Calculated properties

## Ag2Cu3Al8 intermetallic in Cmmm, (110) slab, film thickness 13.7 Å
AM05 results
remark: doubtful: it includes the strain energy of another functional's geometry
surface energy γ: 1.20 J/m²

## Ti2Ga3 intermetallic in P4/m, (100) slab, film thickness 15.5 Å
r2SCAN+SOC results
remark: doubtful: it includes the strain energy of another functional's geometry
surface energy γ: 1.66 J/m²

## PdCuAsO(100) surface in P4/nmm, film thickness 5.8 Å
MACE-MPA-0 (machine-learned potential) results
surface energy γ: 0.48 J/m²

## RbCaBrI2 in P21/m, (010) surface, 4.6 Å film
r2SCAN results
surface energy γ: 0.15 J/m²

## scandium molybdenum oxide ScMoO2 in R-3m, (11-20) slab, film thickness 6.0 Å
vdW-DF-cx results
remark: doubtful: it includes the strain energy of another functional's geometry
surface energy γ: 0.63 J/m²

## Mn2Co intermetallic in I4_1/amd, (001) slab, film thickness 15.6 Å
MEAM (force field) results
remark: not the ground state
surface energy γ: 1.81 J/m²

## Sc2ZrIn intermetallic in I4/mmm, (100) slab, film thickness 8.8 Å
r2SCAN results
surface energy γ: 1.45 J/m²

## neodymium titanium germanide NdTiGe in P4/nmm, (001) slab, film thickness 7.8 Å
PET-OMat-S (machine-learned potential) results
surface energy γ: 0.30 J/m²

## BaAg2SiSe2Te2(110) surface in Fmm2, film thickness 14.5 Å
MACE-MPA-0 (machine-learned potential) results
surface energy γ: 0.17 J/m²

## gold indium antimonide Au3In2Sb in Cmcm, (010) slab, film thickness 7.4 Å
r2SCAN results
surface energy γ: 0.67 J/m²

## NaCuF3 (sodium trifluorocuprate) in Pnma, (001) slab, film thickness 5.4 Å
PBEsol+U results
remark: doubtful: it includes the strain energy of another functional's geometry
surface energy γ: 0.34 J/m²

## lanthanum hydride La2H5 in I4_1/amd, (110) slab, film thickness 3.9 Å
PBEsol results
surface energy γ: 0.86 J/m²